crystal & space group & case & functional & remark & electronic contribution to the dielectric constant & experiment \\
\hline
olivine lithium magnesium orthophosphate & - & - & HSE06 hybrid DFT & - & 2.53 & - \\
BaSm$_2$ZnO$_5$ & Pnma & - & HSEsol & - & 4.12 & - \\
indium sesquitelluride (In$_2$Te$_3$) & Imm2 & - & HSE06+D3 & - & 9.22 & - \\
lithium fluoride (LiF) & - & on the r2SCAN structure & GGA-PBEsol & on the structure from r²SCAN & 2.09 & electronic permittivity = 1.92 (square of refractive index) \\